DFT results

gas-phase dissociation B(SiMe3)Cl2 → B(SiMe3)Cl + Cl | B2GP-PLYP-D3(BJ)//ωB97X-D3(BJ) (remark: not checked against measurements) | bond dissociation energy at 0 K 5.04 eV
gas-phase dissociation BMe2(NCO) → BMe2 + NCO | r²SCAN-D4//ωB97X-D3(BJ) (remark: not checked against measurements) | bond dissociation energy at 0 K 5.63 eV
reaction MoO(OH)(g) → Mo(OH)(g) + O(g) | ωB97M-V//ωB97X-D3(BJ) (remark: not checked against measurements) | bond dissociation energy at 0 K 6.50 eV
the gas-phase dissociation GaH(OH)2 → GaH(OH) + OH | B2GP-PLYP-D3(BJ)//ωB97X-D3(BJ) (remark: not checked against measurements) | bond dissociation energy at 0 K 4.49 eV
reaction MoOF2(g) → MoF2(g) + O(g) | PBE0-D3(BJ)//ωB97X-D3(BJ) (remark: not checked against measurements) | bond dissociation energy at 0 K 6.55 eV
the gas-phase dissociation PhPO3H2 → Ph + PO(OH)2, parent molecule: phenylphosphonic acid | r²SCAN-D4//ωB97X-D3(BJ) (remark: not checked against measurements) | bond dissociation energy at 0 K 3.98 eV
gas-phase dissociation Zn(SMe)2 → Zn(SMe) + SMe | ωB97M-V//ωB97X-D3(BJ) (remark: not checked against measurements) | bond dissociation energy at 0 K 3.29 eV
gas-phase dissociation Ir(NMe2) → Ir + NMe2 | PBE0-D3(BJ)//ωB97X-D3(BJ) (remark: not checked against measurements) | bond dissociation energy at 0 K 2.72 eV
gas-phase dissociation Ru(CO)4(CNMe) → Ru(CO)4 + CNMe, CNMe: methyl isocyanide | ωB97M-V//ωB97X-D3(BJ) (remark: not checked against measurements) | bond dissociation energy at 0 K 1.56 eV
reaction AlCl(PH3)(g) → Al(PH3)(g) + Cl(g) | B2GP-PLYP-D3(BJ)//ωB97X-D3(BJ) (remark: not checked against measurements) | bond dissociation energy at 0 K 4.97 eV
gas-phase dissociation TeMe(SH) → Te(SH) + CH3 | ωB97M-V//ωB97X-D3(BJ) (remark: not checked against measurements) | bond dissociation energy at 0 K 2.17 eV
Re(OH)3(g) dissociating to Re(OH)2(g) and OH(g) | PBE0-D3(BJ)//ωB97X-D3(BJ) (remark: not checked against measurements; includes a large, rough spin-orbit shift; a ground state's spin is unsure) | bond dissociation energy at 0 K 4.11 eV
the gas-phase dissociation CH3CF2 → CF2 + CH3, parent molecule: 1,1-difluoroethyl radical | r²SCAN-D4//ωB97X-D3(BJ) (remark: not checked against measurements) | bond dissociation energy at 0 K 2.71 eV
gas-phase dissociation Zn(CH2tBu)Cl → ZnCl + CH2tBu | r²SCAN-D4//ωB97X-D3(BJ) (remark: not checked against measurements) | bond dissociation energy at 0 K 2.90 eV
the gas-phase dissociation EtCp → C5H4 (SMILES [C]1C=CC=C1) + C2H5, parent molecule: ethylcyclopentadienyl radical | ωB97M-V//ωB97X-D3(BJ) (remark: not checked against measurements) | bond dissociation energy at 0 K 4.45 eV
reaction SiCl3Br(g) → SiCl2Br(g) + Cl(g) | ωB97M-V//ωB97X-D3(BJ) (remark: not checked against measurements) | bond dissociation energy at 0 K 4.68 eV
gas-phase dissociation isoprene → CH2CHC(CH2)2 + H, parent molecule: 2-methyl-1,3-butadiene | PBE0-D3(BJ)//ωB97X-D3(BJ) (remark: not checked against measurements) | bond dissociation energy at 0 K 3.67 eV
reaction NbOBr2(g) → NbOBr(g) + Br(g) | r²SCAN-D4//ωB97X-D3(BJ) (remark: not checked against measurements) | bond dissociation energy at 0 K 4.27 eV
bond breaking in a free IBr molecule to give neutral I and Br atoms | r²SCAN-D4//ωB97X-D3(BJ) (remark: not checked against measurements) | bond dissociation energy at 0 K 1.79 eV
gas-phase dissociation 2-C5F8 → CF3CF2CCCF2 + F, parent molecule: octafluoro-2-pentyne | ωB97M-V//ωB97X-D3(BJ) (remark: not checked against measurements) | bond dissociation energy at 0 K 4.87 eV
reaction SiHClI2(g) → SiClI2(g) + H(g) | r²SCAN-D4//ωB97X-D3(BJ) (remark: not checked against measurements) | bond dissociation energy at 0 K 3.42 eV
the gas-phase dissociation AsFCl2 → AsFCl + Cl | CCSD(T)//ωB97X-D3(BJ) (remark: not checked against measurements) | bond dissociation energy at 0 K 3.29 eV
reaction GaCl3(OH2)(g) → GaCl2(OH2)(g) + Cl(g) | ωB97M-V//ωB97X-D3(BJ) (remark: not checked against measurements) | bond dissociation energy at 0 K 4.31 eV
gas-phase fragmentation of Ca(OH) into atomic calcium and OH | PBE0-D3(BJ)//ωB97X-D3(BJ) (remark: not checked against measurements) | bond dissociation energy at 0 K 4.08 eV